[r2SCAN+rVV10] clean Si(001)-(2×1) under +1.5% biaxial strain, neutral Te atom on Si's site, 2.44 nm² surface cell (remark: includes a rearrangement of the surface): average bond length between Te in the outermost atomic layer and its host neighbors = 2.67 angstrom, mean tellurium–host bond length in the fourth atomic layer under a dimer row = 2.82 angstrom
[r2SCAN+rVV10] H-covered Ge(001)-2×1, neutral Te atom on Ge's site, 1.28 nm² cell: average length of the Te–host bonds at a top-layer site lacking its H = 2.71 angstrom